First-principles data

Compound, Symmetry, System, experiment, Theory, Remark, Result
YTeH, P-6m2, -, -, SevenNet-0+D3(BJ) (machine-learned potential), -, elastic constant C44 47.35 GPa; Poisson's ratio (Hill average) 0.229; longitudinal speed of sound in a polycrystal 4.517 km/s; transverse speed of sound in a polycrystal 2.679 km/s; elastic Debye temperature 333.2 K
cubic BiCo4In4Sb3, P-43m, -, -, r²SCAN-L, -, density of states within about 0.4 eV of the Fermi level 0.810 states/eV per atom
orthorhombic GeIrMnMo, Imm2, -, -, r²SCAN, doubtful, net moment 0.5 μB/atom
monoclinic GeO8SiSn2, C2/m, -, -, r²SCAN, -, volume 10 Å³/atom
ScBSe3, R-3c, -, -, PBEsol, -, volume 22 Å³/atom
Ag3Cu, P4/mmm, -, -, PBEsol, without LO-TO splitting, top optical phonon 200 cm-1
SrAlN, P4/nmm, -, -, WC, -, density of states within about 0.2 eV of the Fermi level 0.191 states/eV per atom
Sn2TaSe4Te2, C2/m, +1% biaxial strain in the (001) plane, -, rVV10, -, "density of states within about 0.2 eV of the Fermi level 0.504 states/eV per atom; energy relative to the unstrained cell 0.834 meV/atom; mean in-plane stress, positive in tension 0.458 GPa"
Zn2SiO4, Pbam, -, Zn2SiO4 (R-3): formation enthalpy -1636.7 kJ/mol (298 K), PBEsol, -, energy of formation -2.0 eV/atom
tetragonal IrNiW2, P4/mmm, -, -, LDA, -, density of states within about 0.2 eV of the Fermi level 0.577 states/eV per atom; mean Fermi velocity 4.680 10⁵ m/s
Mn2Fe2Ni, I4mm, -0.5% uniaxial strain along [001], -, r²SCAN+rVV10, -, net moment 2.8 μB/atom
cubic CuIrTiZn, F-43m, -, -, r²SCAN+SOC, -, energy of formation -0.3 eV/atom
trigonal CGaTaTi, P-3m1, in the unit cell of HfTaGaC, -, rev-vdW-DF2, -, density of states within about 0.2 eV of the Fermi level 0.344 states/eV per atom
orthorhombic InLaSb2Te6, Imm2, -, -, r²SCAN, without LO-TO splitting, top optical phonon 147 cm-1
In4HgSeTe2, P2/m, at 2 GPa, -, PET-MAD-S 1.6 (machine-learned potential), without LO-TO splitting, top optical phonon 134 cm-1
tetragonal MgNiZn5, P4/mmm, in the unit cell of NiAgZn5, -, r²SCAN, -, density of states within about 0.2 eV of the Fermi level 0.344 states/eV per atom
rhombohedral F6NiSr, R-3, in the unit cell of CaNiF6, -, DD-RSH-CAM, -, calculated smallest direct gap 8.103 eV
ZrAuCl6, P-1, "-3% biaxial strain in the (010) plane, other dimensions held", -, vdW-DF3-opt2, -, "density of states within about 0.2 eV of the Fermi level 0.562 states/eV per atom; energy relative to the unstrained cell 12.78 meV/atom; mean in-plane stress, positive in tension -2.965 GPa"
cubic CuMgTiZn, F-43m, pressurized to 5 GPa, -, PET-OMat-S (machine-learned potential), without LO-TO splitting, top optical phonon 302 cm-1
orthorhombic AlNb5, Cmmm, -, -, PET-OMat-S (machine-learned potential), -, volume 18 Å³/atom
tetragonal Ga2RuZn, P4/mmm, -, -, PBEsol, -, volume 14 Å³/atom
trigonal BaBiO6Sb, P312, -, -, PBEsol, -, calculated smallest direct gap 1.982 eV
trigonal BGa2P3, P3m1, -, -, PBEsol, -, volume 17 Å³/atom
HfZrO4, Pmn21, -, -, AM05, doubtful: it includes the strain energy of another functional's geometry, energy of mixing from HfO2 and ZrO2 in the Pnma structure 0.812 meV/atom